{"compound": "NbRhSn half-Heusler", "method": "r²SCANh", "calculated band gap [eV]": 1.4}
{"compound": "Zr6Te5", "space_group": "Amm2", "method": "r²SCAN+rVV10", "density [g/cm³]": 7.26, "energy above competing phases [meV/atom]": 52, "cohesive energy [eV/atom]": 5.35, "states at Fermi level [per eV per atom]": 0.31}
{"compound": "Ta3Al2C2", "space_group": "R-3m", "system": "(0001) surface", "method": "r²SCAN", "remark": "on (0001), next to Al", "energy of H2O's fragments side by side in r2SCAN [eV]": -2.13}
{"compound": "ordered Mg₀.₆Zn₀.₄O", "space_group": "C2/m", "method": "r²SCAN", "net moment [μB/atom]": 0.0}
{"compound": "Na₂LiSn₃N₃", "space_group": "P31m", "method": "r²SCAN+rVV10", "volume [Å³/atom]": 17}
{"compound": "Th₇Ge₂S₆(100) surface", "space_group": "Fm-3m", "method": "r²SCAN", "surface energy [J/m2]": 0.8}
{"compound": "ScNi4Si", "space_group": "Cmmm", "system": "(111) surface, no spin", "method": "PBEsol", "surface energy [J/m2]": 2.4}
{"compound": "CsRbTe3", "space_group": "Cmc21", "method": "r²SCAN+rVV10", "shear modulus [GPa]": 9, "Young's modulus [GPa]": 21}
{"compound": "KAgS", "space_group": "Cmcm", "method": "HSE06", "calculated least direct gap [eV]": 3.58, "calculated band gap with spin-orbit coupling [eV]": 3.11}
{"compound": "MAX-phase Nb₂GeC", "method": "r²SCAN", "net moment [μB/atom]": 0.0}
{"compound": "CsZn₄Ga₃Al₂Te₃Se₉(010) surface", "space_group": "P1", "method": "r²SCAN+rVV10", "surface energy [J/m2]": 0.5}
{"compound": "Na₂PdSnSe₄", "space_group": "I4/mcm", "method": "r²SCAN", "volume [Å³/atom]": 25}